Task: estimate the r²SCAN result for the Ni-Zn-Al compound NiZn₂Al (Amm2, no. 38) (nonmagnetic calculation).
Answer: E_f -0.3 eV/atom

Q: What does r²SCAN give for ZnCo₃N₄ (zinc cobalt nitride) (P-43m, no. 215)?
A: The cell volume per atom is 10 A^3/atom.

Task: estimate the r²SCAN result for AlMo₃O₆ (aluminum molybdenum oxide) (P1, no. 1).
Answer: mass density 5.97 g/cm³, decomposition energy (negative if stable) 128 meV/atom and atomization energy per atom 5.88 eV/atom

Q: What does r²SCAN give for Ba₂Ag₄O₃ (barium silver oxide) (C2/m, no. 12)?
A: The mass density is 7.63 g/cm³, the decomposition energy (negative if stable) is 117 meV/atom, the atomization energy per atom is 3.92 eV/atom and the DOS at the Fermi level is 0.11 per eV per atom.

Task: estimate the r²SCAN result for MnGaB (Pnma).
Answer: mass density 6.91 g/cm³, decomposition energy (negative if stable) 445 meV/atom, atomization energy per atom 3.95 eV/atom and DOS at the Fermi level 0.30 per eV per atom

Q: What does HSE give for Na6BaI8 (Fm-3m)?
A: The calculated VBM–CBM gap is 4.6 eV.

Task: estimate the the learned potential PET-OMATPES, at its own relaxed structure and not DFT's result for CoWN₂ (cobalt tungsten nitride) (P6₃/mmc, no. 194).
Answer: volume after relaxation with a machine learning potential 9.87 A^3/atom, MLIP formation energy (MLIP-relaxed structures) -0.167 eV/atom and energy relative to competing phases from a machine-learning potential at its own optimized geometries 146 meV/atom

Task: estimate the r²SCAN result for Ga2N (C2221).
Answer: cell volume per atom 14 A^3/atom

Experimentally, CoS2 (Pa-3) has a saturation moment per atom of 0.28 μB (pyrite).
Task: estimate the r²SCAN+rVV10 result for pyrite cobalt disulfide.
Answer: magnetic moment 0.3 Bohr magnetons per atom

Task: estimate the GGA-PBEsol result for In₂Ge (indium germanide) (P2₁/m, no. 11).
Answer: E_f 0.0 eV/atom

Q: What does r²SCAN+rVV10 give for RbNaMn₂P₂ (rubidium sodium manganese phosphide) (P4/nmm, no. 129)?
A: The modulus of elasticity in shear is 25 GPa and the Young's modulus of elasticity is 59 GPa.

Task: estimate the r²SCAN result for V₃SiC₂ (P6₃/mmc, no. 194).
Answer: mass density 5.43 g/cm³, decomposition energy (negative if stable) 63 meV/atom, atomization energy per atom 6.22 eV/atom and DOS at the Fermi level 0.64 per eV per atom